Computed values

compound  case  theory  remark  result
hydroxylated monoclinic HfO2(-111), with 2.3 terminal OH and 2.3 bridging OH per nm²  C atom (in C7H12NOZr; bonded to 3 H and N; one of 2 alike) of the adsorbed product of the step O-Zr(C5H5)(NMe2)2* + H2O → O-Zr(C5H5)(NMe2)(OH)* + HNMe2 (earlier: ZrCp(NMe2)3 binds at O-H and loses NMe2 as HNMe2), coverage 0.76 per nm²  r²SCAN ΔSCF on r²SCAN+rVV10 geometries  not checked against measurements; the product may have lower forms  C 1s BE shift vs. C bonded to 3 H and N in ZrCp(NMe2)3(g) -0.45 eV; initial-state part of the C 1s shift (relative to C bonded to 3 H and N in gaseous ZrCp(NMe2)3) 0.59 eV; ΔBE_fs of C 1s referenced to C bonded to 3 H and N in gaseous ZrCp(NMe2)3 -1.04 eV
bare alpha-Al2O3 (1-102)  C atom (in C5H7O2; bonded to 3 H and C; one of 2 alike) of reacted acetylacetone (enol) (split into C5H7O2 (on Al) and H (on O)), surface concentration Γ = 0.82 nm⁻²  PBEsol ΔSCF on r²SCAN+rVV10 geometries  not checked against measurements; other products may be lower  C 1s chemical shift relative to C bonded to 3 H and C in gas-phase Hacac, mean of 2 such atoms -0.66 eV